Computed values

bare Ru(0001) surface versus a methylated amorphous SiO2 surface used to model SiOCH, with 2.8 Si-CH3 and 1.4 OH per nm², initial uptake of RuO4 after the inhibitor aniline (100 Pa; a layer with a one-molecule gap in each cell wherever it stays), precursor partial pressure 10 Pa by transition-state theory on rev-vdW-DF2//r2SCAN+rVV10 (no better than guessing on published processes) (remark: this method missed its lab check on sticking probabilities; first steps on ideal surfaces, not a film's selectivity; one patch of a glass that a learned potential made; the slab may have a lower form; this approach missed its lab check on selectivity; uptake on Ru(0001) may be too high; uptake on SiOCH is rough) -> log10 of the uptake rate on Ru(0001) over that on SiOCH (150 °C) 13.8, log10 of the uptake rate on Ru(0001) over that on SiOCH (250 °C) 11.9, log10 of the uptake rate on Ru(0001) over that on SiOCH (350 °C) 10.6